Simulation summary

CCSD(T)//ωB97X-D3(BJ) gives the electron-induced heterolytic cleavage ZrCl3I → ZrCl2I⁺ + Cl⁻ in the gas phase (remark: not checked against measurements) a thermochemical threshold E_th(0 K) of 9.05 eV.
r2SCAN-D4//ωB97X-D3(BJ) predicts that the gas-phase dissociative electron attachment e⁻ + GeMe2Br → GeMe2 + Br⁻ (remark: not checked against measurements; a structure keeps a stray imaginary mode) has a thermochemical threshold E_th(0 K) of -0.51 eV.